Simulation summary

With DFT (r2SCAN), we obtain for tetragonal Ti2Zn3 (I4/mmm) a nearest neighbours (Zn–Zn) of 2.63 Å and a nearest neighbours (Ti–Zn) of 2.78 Å.
With DFT (r2SCAN), we obtain for Rb2KMg2F7 (I4/mmm) an energy above hull of 1 meV/atom, a cohesive energy of 4.45 eV/atom and a density of 3.70 g/cm³.
With r²SCAN+U, we obtain for monoclinic Ca4FeGa3O10 (P2_1/c) a field gradient Vzz (Fe) of 7.16 ×10²¹ V/m² and a field gradient's asymmetry (Fe) of 0.38.
Calculations on C14 Laves phase ThMn2 (P6_3/mmc) with DFT (r2SCAN) yield an interband ε2 (3 eV) of 13 and an interband ε2 (5 eV) of 7.6.
With DFT (r2SCAN), we obtain for orthorhombic AgTaO3 (Pnma) an electron density of states mass of 1.5 m_e, an effective density of conduction states at 300 K of 4.8e+19 per cm³, a distance to the next conduction band of 0.00 eV, a hole mass of 4.3 m_e, a hole density of states mass of 15 m_e and an effective density of valence states at 300 K of 1.4e+21 per cm³.
Calculations on monoclinic BaGeN (C2/m) with DFT (r2SCAN) yield a mean Bader charge (Ba) of 1.32 e, a mean Bader charge (Ge) of -0.61 e and a mean Bader charge (N) of -0.72 e.
With r²SCAN shifted to the HSE06 gap, we obtain for monoclinic BaSO4 (P2_1/c) an onset of direct absorption at 1 per μm of 8.42 eV, a calculated onset above band gap of 0.56 eV, an onset of direct absorption at 10 per μm of 8.58 eV, a direct absorption at 589 nm of 0.00 per μm and an efficiency of an ideal solar cell 0.5 μm thick by direct absorption of 0.0 %.
With r²SCAN+U, we obtain for orthorhombic CsCuNiF5 (Imma) a nearest neighbours (Cu–F) of 1.87 Å, a nearest neighbours (Ni–F) of 2.01 Å and a nearest neighbours (Cs–F) of 2.98 Å.
Calculations on rhombohedral Y6NbO12 (R-3) with r²SCAN shifted to the HSE06 gap yield a calculated onset above band gap of 0.04 eV, an onset of direct absorption at 10 per μm of 1.84 eV and an efficiency of an ideal solar cell 0.5 μm thick by direct absorption of 27.3 %.
With r²SCAN+rVV10, we obtain for triclinic C16H16BrNO2 (P-1) an energy above hull of 252 meV/atom, a cohesive energy of 4.89 eV/atom and a density of 1.72 g/cm³.
Calculations on CaCuAlGe2 (I-4m2) with DFT (r2SCAN) yield a states at the Fermi level per eV per atom of its element (Ca 3d) of 0.37, a states at the Fermi level per eV per atom of its element (Cu 3d) of 0.12, a states at the Fermi level per eV per atom of its element (Al 3p) of 0.21, a states at the Fermi level per eV per atom of its element (Ge 4s) of 0.13 and a states at the Fermi level per eV per atom of its element (Ge 4p) of 0.28.
With DFT (r2SCAN), we obtain for tetragonal Sc4IrPd3 (P4/mmm) an interband ε2 (3 eV) of 4.9 and an interband ε2 (5 eV) of 15.
Calculations on monoclinic Cu6Ga2Al (C2/m) with DFT (r2SCAN) yield a mean Bader charge (Cu) of -0.26 e, a mean Bader charge (Ga) of 0.05 e and a mean Bader charge (Al) of 1.47 e.
With DFT (r2SCAN), we obtain for orthorhombic Rh3PtGe2 (Pmc2_1) a nearest neighbours (Rh–Ge) of 2.44 Å and a nearest neighbours (Pt–Ge) of 2.56 Å.
With r²SCAN with spin–orbit coupling, we obtain for MgHgI2 (R-3m) a r2SCAN gap with the coupling of 2.86 eV.
Calculations on monoclinic Sn3AsTeSe (P2_1/m) with r²SCAN+rVV10 yield a mean Bader charge (Sn) of 0.76 e, a mean Bader charge (As) of -0.80 e, a mean Bader charge (Te) of -0.64 e and a mean Bader charge (Se) of -0.86 e.